First-principles data

| Compound | System | Functional | Remark | Result |
|---|---|---|---|---|
| amorphous HfO2 with 6.7 OH per nm² | (cyclopentadienyl)trimethoxohafnium adsorbed on a full inhibitor layer of butanethiol (bound by BuSH + OH* → C4H9S* + H2O; 3.3 per nm²), less one molecule per cell,, 1.19 nm² cell, gas at 10 Pa | transition-state theory on rev-vdW-DF2//r²SCAN+rVV10 | not checked against measurements; one patch of a glass that a learned potential made; with estimated vibrations | log10 θ_eq of the intact molecule at 250 °C, neglecting reactions -5.8 |
| bare (100) face of TiN | MoCl5 adsorbed on a full inhibitor layer of diethyl disulfide (bound by Et2S2 → 2 C2H5S*; 2.8 per nm²), 1.78 nm² supercell, gas pressure 10 Pa | transition-state theory on r²SCAN+rVV10 | not checked against measurements; its electronic state is in doubt; the adsorbed precursor is ionized, so this holds only at about one per cell; with estimated vibrations | log10 θ_eq of the intact molecule at 400 °C, neglecting reactions -2.0 |
| bare Cu(111) | tricarbonyl(trimethylenemethane)ruthenium adsorbed on a full inhibitor layer of HCOOH (bound by HCOOH → CHO2* + ½ H2; 6.7 per nm²), 1.48 nm² cell | transition-state theory on r²SCAN+rVV10 | not checked against measurements; with estimated vibrations | log10 k_des (k_des in s⁻¹) for desorption of the intact molecule at 150 °C 12.3 |
| bare ruthenium(0001) | reaction Ir(MeCp)(chd) → Ir(chd)* + MeCp* (Ir(MeCp)(chd) = (1,3-cyclohexadiene)(methylcyclopentadienyl)iridium), supercell area of 1.01 nm² | optB88-vdW//r²SCAN+rVV10 | r2SCAN+rVV10 missed its lab check on barriers; a higher saddle may lie on the way; crowded by its periodic images; the adsorbed molecule has a nearly broken bond | transition-state energy relative to the adsorbed state 0.10 eV |
| bare W(110) | bis(cyclopentadienyl)dihydridomolybdenum adsorbed on a full inhibitor layer of butanethiol (bound by BuSH → C4H9S* + ½ H2; 6.1 per nm²), less one molecule per cell,, 1.48 nm² cell | rev-vdW-DF2//r²SCAN+rVV10 | not checked against measurements; the reference layer relaxed to a lower form | molecular adsorption energy (negative if bound) -0.46 eV |
| amorphous SiO2 with 4.1 OH per nm² | Co(CO)3(NO) adsorbed, 1.45 nm² cell | HSE06-D3(BJ)//r²SCAN+rVV10 | not checked against measurements; its electronic state is in doubt; one patch of a glass that a learned potential made; the slab has a lower form | molecular adsorption energy (negative if bound) -0.76 eV |
| a-Si3N4 with an areal density of 4.3 per nm² for NH2 and 4.3 per nm² for NH | reaction N-H* + HfCl4 → N-HfCl3* + HCl at a full inhibitor layer of (3-aminopropyl)triethoxysilane (bound by APTES → SiC9H22NO3* + H*; 1.7 per nm²), less one molecule per cell,, 1.16 nm² supercell, gas pressure 10 Pa | transition-state theory on r²SCAN+rVV10 | not checked against measurements; an unconfirmed saddle; its edge-sharing tetrahedra may be unusually reactive; one patch of a glass that a learned potential made; the separated products may be too high; the slab has a lower form; with estimated vibrations | log10 of the net rate per site in s⁻¹ at 150 °C, ignoring competing reactions 0.1; log10 of the net rate per site in s⁻¹ at 250 °C, ignoring competing reactions 3.2; log10 of the net rate per site in s⁻¹ at 350 °C, ignoring competing reactions 4.1 |
| Si(100)-(2×1) surface with one NH2 and one H per dimer and all NH2 groups aligned on one side of the row | reaction MoO2Cl2 → MoOCl2* + O*, supercell area of 1.18 nm² | rev-vdW-DF2//r²SCAN+rVV10 | not checked against measurements; its electronic state is in doubt | reaction energy to the adsorbed products relative to the separated reactants (annealed surface) -2.05 eV |
| a-Al2O3 surface covered with fluorine at 7.2 atoms/nm² | reaction F* + MoCl5 → Cl* + MoFCl4, supercell area of 1.11 nm² | optB88-vdW//r²SCAN+rVV10 | r2SCAN+rVV10 missed its lab check on barriers; includes a rearrangement of the surface; one patch of a glass that a learned potential made; other bonds change too; the adsorbed molecule has a nearly broken bond; the slab has a lower form | transition-state energy relative to the adsorbed state 0.34 eV |
| Mo(110) with a (2×1) overlayer of 0.5 ML O in threefold hollow sites | reaction MoO2Cl2 → MoO2Cl* + Cl* at a full inhibitor layer of aniline (bound by aniline → C6H6N* + ½ H2; 3.9 per nm²), supercell area of 1.82 nm² | r²SCAN+rVV10 | not checked against measurements; the inhibitors move aside, over an unknown barrier; the top may be a constrained point on the way into the layer | E_TS relative to the separated reactants 0.16 eV; ΔE‡ shift of the TS level by the inhibitor (inhibited − uninhibited, best site on each) 2.29 eV |
| bare cobalt(0001) | reaction CoCp2 → Co(C5H5)* + C5H5* (CoCp2 = bis(cyclopentadienyl)cobalt) at a full inhibitor layer of acetic acid (bound by AcOH → C2H3O2* + ½ H2; 6.8 per nm²), 1.47 nm² supercell, gas pressure 10 Pa | transition-state theory on optB88-vdW//r²SCAN+rVV10 | not checked against measurements; a structure isn't fully relaxed; a surface atom is drawn up, over an unknown barrier; from a constrained structure, not a true saddle; its electronic state is in doubt; with estimated vibrations | log10[k(250 °C)/s⁻¹] for the adsorbed precursor state reacting -27.6 |
| native oxide of Co metal (wurtzite CoO(0001) model, 5.7 bridging OH groups per nm²) | reaction C6H11* + H2O → C6H12O + H* at a full inhibitor layer of 3-hexyne (bound by hexyne + H* → C6H11*; 2.8 per nm²), 1.40 nm² supercell, gas pressure 10 Pa | transition-state theory on rev-vdW-DF2//r²SCAN+rVV10 | r2SCAN+rVV10 missed its lab check on layers' densities and losses; a higher saddle may lie on the way; a lower path may exist; includes a rearrangement of the surface; this method nearly closes the oxide's gap; with estimated vibrations | log10 of the net rate per site in s⁻¹ at 150 °C, ignoring competing reactions -14.0; log10 of the net rate per site in s⁻¹ at 250 °C, ignoring competing reactions -11.2; log10 of the net rate per site in s⁻¹ at 350 °C, ignoring competing reactions -9.3; log10 of the net rate per site in s⁻¹ at 450 °C, ignoring competing reactions -7.8 |